r2SCAN on HSE06 geometries predicts that substitutional B on the Si site paired with substitutional B on the Si site (B_{Si}–B_{Si}) in 4H-silicon carbide [P63mc] (4H polytype, charge -1, spin 1/2, on the hexagonal site of Si and the hexagonal site of Si, about C1 symmetry, nucleus: B with 4 C at 1.67 to 1.79 Å, part of the defect, 1.67 Å from the atom with the most spin) (remark: in a test radical the isotropic part was over 25% off the all-electron value) has an isotropic ¹¹B hyperfine coupling constant of -23.2 MHz and a ¹¹B anisotropic hyperfine constant b (A∥ = a + 2b) of 1.54 MHz.
ωB97M-V//ωB97X-D3(BJ) gives the gas-phase reaction Si(OCH3)3(CH2CH2CH3) + Si(OH)2(OSiH3)2 → Si(OCH3)2(CH2CH2CH3)(OSi(OH)(OSiH3)2) + CH3OH (second reactant: a molecular model of a geminal silanol; surface modeled: silica) an Eckart-barrier tunneling enhancement factor at the highest saddle point at 100 °C of 1.6, an Eckart-barrier tunneling enhancement factor at the highest saddle point at 200 °C of 1.3, an Eckart-barrier tunneling enhancement factor at the highest saddle point at 300 °C of 1.2 and an Eckart-barrier tunneling enhancement factor at the highest saddle point at 400 °C of 1.2.
ωB97M-V//ωB97X-D3(BJ) predicts that gaseous CoH(CO)2 (name: dicarbonylhydridocobalt) (remark: spin-contaminated) has a proportion of the orbital vacated on vertical ionisation lying outside the occupied shells of the free atoms of 4 % and a root-mean-square orbital radius r_rms of the electron removed by vertical ionization of 1.6 angstrom.
DFT-LDA predicts that tetragonal (P42/nmc) ZrO2 co-doped with 6.25 at.% Ga and 6.25 at.% Nb (cation basis) (fully relaxed Zr28Ga2Nb2O64 supercell, one special quasi-random structure) (remark: the same calculation in r2SCAN+rVV10 missed its lab check; the cell is held, and may deform if free) has a mean strain-clamped static permittivity, electronic plus ionic of 44.9, an ε_min^S (static, smallest principal value) of 19.6, an ε2^S (static, ε1^S ≤ ε2^S ≤ ε3^S, principal values) of 52.4 and a greatest principal value of the static relative permittivity tensor at zero strain change of 62.6.
r²SCAN gives fcc Cu Σ3(112)[1-10] symmetrical tilt grain boundary with Zr solute (Cu-site substitution in the boundary plane, coverage one solute per 0.63 nm²) (remark: this method missed its lab check) a dopant or impurity segregation energy, bulk Cu substitutional site as zero (negative if trapped) of -0.31 eV.
r²SCAN gives polar orthorhombic (Pca21) HfO2 with Mn on 3.12% of the cation sites and compensating vacancies on 1.56% of the O sites (stress-free, one quasi-random Hf31MnO63 cell) (remark: not checked against measurements) an average ion-clamped dielectric constant ε∞ of 4.69.
r2SCAN+rVV10 predicts that acetic acid adsorbed on fluorinated monoclinic HfO2(-111), with 18.3 F per nm² (molecular adsorbate, areal density 0.76 nm⁻²) (remark: not checked against measurements; the surface is metastable, as it has a lower form; a bond of the surface opens) has an adsorption energy, negative when adsorption is favourable of -1.51 eV.
harmonic transition-state theory on r2SCAN+rVV10//rev-vdW-DF2 gives the reaction CCO* → CO* + C* on Ir(111) precovered with 3.9 CO per nm² (lateral cell area: 1.03 nm²) (remark: the same calculation in rev-vdW-DF2 missed its lab check on clean surfaces' barriers) a base-10 logarithm of the forward reaction rate constant in s⁻¹ at 200 °C of 7.1, a base-10 logarithm of the forward reaction rate constant in s⁻¹ at 300 °C of 8.1, a base-10 logarithm of the forward reaction rate constant in s⁻¹ at 400 °C of 8.8 and a common logarithm of the rate constant of the back reaction in s⁻¹ per site, at 300 °C and unit coverages of 1.6.